DFT (r2SCAN) gives an O atom (bonded to 2 In and 2 Zn; 3.32 Å from the defect) at interstitial H (charge +1; as a hydroxyl; nearest metals Zn at 2.5 Å, Zn at 2.5 Å, In at 2.8 Å, In at 2.8 Å and Ga at 2.9 Å) in a-InGaZnO4 at a low density of 5.24 g/cm³ (remark: such values missed their lab check; a learned potential made the glass; includes a lasting rearrangement of the glass) a quadrupole coupling C_Q of ¹⁷O of 3.85 MHz and a field-gradient asymmetry η of 0.21.